First-principles data

MFM capacitor at V = 0 (film: Pca21 HfO2 (111), both electrodes: Ru (0001)), 6 cation planes thick, hcp Ru strained to fit the film, abrupt single-domain model, polarization counted from cubic fluorite, with 1/2 F added for each outermost cation at its top interface, polarized away from the top interface / PBEsol with a finer k-mesh on r2SCAN+rVV10 geometries (remark: not checked against measurements; includes any change in the interface's reconstruction) / energy change from the stoichiometric interface (relative to F2 at 0 K, uncorrected) -2.96 eV per F added